First-principles data

Crystal; Space group; Case; Method; Result; measured
Cr2MgTe4; Fd-3m, cubic; -; r2SCAN meta-GGA; formation energy -0.62 eV/atom; -
Zr2N2Te; P63/mmc, hexagonal; -; r²SCAN+rVV10; "density 6.76 g/cm³; energy above competing phases -70 meV/atom; cohesive energy 6.52 eV/atom; states at Fermi level 0.09 per eV per atom"; -
InSrTl3Te3; Fmm2, orthorhombic; -; r²SCAN+rVV10; volume 32.7 Å³/atom; -
MnCaKO4; Fdd2, orthorhombic; -; r²SCAN+U; "density 3.13 g/cm³; energy above competing phases 38 meV/atom"; -
GaCo2V2Sb; I-42d, tetragonal; -; r²SCAN+rVV10; calculated least direct gap 0.75 eV; -
NaClO4·H2O; C2/c, monoclinic; -; r²SCAN+rVV10; formation energy -0.82 eV/atom; NaClO4(H2O) (monoclinic, C2/c): formation enthalpy -678 kJ/mol (298 K)
Cr2AsP3; Pm, monoclinic; -; HSE06 hybrid DFT; calculated least direct gap 0.54 eV; -
AgCs2SbCl6 double perovskite; -; -; the RPA on formation and cohesion (on PBEsol's orbitals); "formation energy by the RPA -1.45 eV per atom; cohesive energy by the RPA 2.75 eV per atom"; -
Mn4NF5; P-1; -; r²SCAN+U; calculated least direct gap 1.40 eV; -
Lu2TeO6; Aea2, orthorhombic; -; HSE06 hybrid DFT; formation energy -2.48 eV/atom; -
BiLu2O4Cl; Cmcm, orthorhombic; -; DFT (PBE); net magnetic moment 0.00 μB/atom; -
CrBO3; Pnma; compare: structure; PBE against the same structure; energy in PBE above the lower structure in its try's report 45 meV per atom; -
HfCu2TeS2; C2/m, monoclinic; -; r2SCAN meta-GGA; net magnetic moment 0.00 μB/atom; -
VKOF3; Pc, monoclinic; -; r²SCAN+rVV10; formation energy -3.08 eV/atom; -
Cu2BaS2; Fmmm, orthorhombic; -; r2SCAN meta-GGA; calculated least direct gap 1.16 eV; Cu2BaS2 (α, Pnma): band gap 2.3 eV
AlO3H3; R3c, rhombohedral; -; Slack's formula on r²SCAN+rVV10's elastic constants; lattice thermal conductivity at 300 K by Slack's formula 1.0 W/(m K); AlO3H3 (gibbsite, P21/c): thermal conductivity 2.6 W/(m K) (polycrystal, 298 K)
Bi3Rh; Pnma, orthorhombic; -; r²SCAN+D4; net magnetic moment 0.00 μB/atom; -
Be2MgAs2; P-3m1, trigonal; -; r2SCAN meta-GGA; bulk modulus 82 GPa; -
Mn4Al5Cr3O16; P2; -; r²SCAN+U; "largest atomic moment 4.02 μB; magnetisation 0.04 T; lead of parallel spins over the best other order -24.8 meV per magnetic atom"; -
AlGaO3; R-3, rhombohedral; -; r2SCAN meta-GGA; "density 5.30 g/cm³; cohesive energy 5.68 eV/atom"; -
MoLiO2; P-1, triclinic; -; HSEsol; calculated band gap 1.81 eV; -
CoMnB4; Pbam, orthorhombic; -; r2SCAN meta-GGA; volume 8.2 Å³/atom; -
CuRbBr3; I4/mcm, tetragonal; -; r²SCAN+rVV10; formation energy -1.07 eV/atom; -
LuAlF6; Fm-3m; -; r2SCAN meta-GGA; net magnetic moment 0.00 μB/atom; -